Calculated properties

We ran DFT-r2SCAN on Cd₆ZnS₇HCl [Pmn2₁, No. 31] and found that its average volume per atom is 24.0 Å3/atom.
When BeCaGe [P4/nmm, No. 129] is calculated with DFT-r2SCAN, the average volume per atom is 18.6 Å3/atom.
We ran r2SCAN+rVV10 on GeSb₂Te₅ [Pnma, No. 62] and found that its average volume per atom is 37.2 Å3/atom.
When Ga₃ZnPtIr₃ [P4mm, No. 99] is calculated with DFT-r2SCAN, the average volume per atom is 13.9 Å3/atom.